Formula  Symmetry  System  Method  Result
orthorhombic perovskite AlO3Sc  -  Se incorporated on the O sublattice (site 2 of 2), 1 of 24 replaced  MACE-MPA-0 (machine-learned potential)  substitution energy 7.36 eV
Al5P2AsSb2  R3m  (11-20) surface, 4.1 Å film  HSE06  CBM depth below vacuum 3.52 eV